DFT results

Within r²SCAN, orthorhombic NaAl(CO3)(OH)2 (Imma, #74) is found to have a magnetic moment of 0.00 μB per atom.

Within r2SCAN+rVV10, rhombohedral MgAlSb (R-3, #148) is found to have a magnetic moment of 0.00 μB per atom.

monoclinic SrCa2In2N4 (C2/m, #12) was studied in HSE, where its magnetic moment equals 0.00 μB per atom.

Within HSE, rhombohedral Cs2Fe2HfO3(PO4)2 (R32, #155) is found to have a magnetic moment of 0.00 μB per atom.

Within r2SCAN+rVV10, hexagonal FeIn2SiSe6 (P63/mcm, #193) is found to have a magnetic moment of 0.00 μB per atom.

Within r²SCAN, Ba2MgIrO6 (P63mc) (remark: the magnetic order is undecided) is found to have a magnetic moment of 0.00 μB per atom.

Mg2Si5N8 (Cc) was studied in r²SCAN, where its magnetic moment equals 0.00 μB per atom.

monoclinic CaMnTiN3 (C2/m, #12) was studied in r2SCAN+rVV10, where its magnetic moment equals 0.00 μB per atom.

Within r²SCAN, tetragonal V3GeH (P42/mmc, #131) is found to have a magnetic moment of 0.00 μB per atom.

Ti5Te6 (C2/m) was studied in r2SCAN+rVV10 (remark: the magnetic order is undecided), where its magnetic moment equals 0.06 μB per atom.

orthorhombic Mn7SiO16 (Immm, #71) was studied in r2SCAN+U (remark: the magnetic order is undecided), where its magnetic moment equals 0.12 μB per atom.

Within r2SCAN+rVV10, trigonal Mn2Zn3Sb4 (P-3m1, #164) is found to have a magnetic moment of 0.82 μB per atom.

Within r2SCAN+U, NiScRhO5 (Pbam) is found to have a magnetic moment of 0.00 μB per atom.

monoclinic Ni2Sb2Se5 (C2/m, #12) was studied in r2SCAN+rVV10, where its magnetic moment equals 0.00 μB per atom.

Within r²SCAN, MnPd2Al6 (I4/mmm) (remark: the magnetic order is undecided) is found to have a magnetic moment of 0.00 μB per atom.

tetragonal ZrMn2FeIr4Ga2 (P4/mmm, #123) was studied in r²SCAN (remark: the magnetic order is undecided), where its magnetic moment equals 0.23 μB per atom.

In2GeS5 (P-1) was studied in r2SCAN+rVV10, where its magnetic moment equals 0.00 μB per atom.

tetragonal Y2Cu2O5 (I41/amd, #141) was studied in r²SCAN, where its magnetic moment equals 0.00 μB per atom.

monoclinic Sr8Ni4O15 (C2/m, #12) was studied in r²SCAN (remark: the magnetic order is undecided), where its magnetic moment equals 0.09 μB per atom.

hexagonal Ba4CoFeN4 (P63/m, #176) was studied in r²SCAN, where its magnetic moment equals 0.02 μB per atom.

Within r2SCAN+rVV10, tetragonal Y2GeTe4 (P4/mmm, #123) is found to have a magnetic moment of 0.00 μB per atom.

orthorhombic MgRu2Te5 (Pmn21, #31) was studied in r2SCAN+rVV10, where its magnetic moment equals 0.00 μB per atom.

Within r²SCAN, monoclinic Ga2GeO5 (P2/m, #10) is found to have a magnetic moment of 0.00 μB per atom.

Within r²SCAN, FeRu2B (P-6m2) is found to have a magnetic moment of 0.00 μB per atom.

monoclinic La4Fe5Ru (C2/m, #12) was studied in r²SCAN, where its magnetic moment equals 0.00 μB per atom.

monoclinic CuAs2 (P21/c, #14) was studied in HSE, where its magnetic moment equals 0.00 μB per atom.

Within r²SCAN, Sc12Co7B16 (P6/mmm) (remark: the magnetic order is undecided) is found to have a magnetic moment of 0.28 μB per atom.

LaRhB (Pbam) was studied in r²SCAN, where its magnetic moment equals 0.00 μB per atom.

orthorhombic NiSbO(PO4) (P212121, #19) was studied in r2SCAN+U+rVV10, where its magnetic moment equals 0.00 μB per atom.

tetragonal AlPO4 (P-4n2, #118) was studied in r2SCAN+rVV10, where its magnetic moment equals 0.00 μB per atom.

Within r2SCAN+rVV10, triclinic MgGa2TiO6 (P-1, #2) is found to have a magnetic moment of 0.00 μB per atom.

Within r²SCAN, orthorhombic LiHgPb2 (Cmmm, #65) is found to have a magnetic moment of 0.00 μB per atom.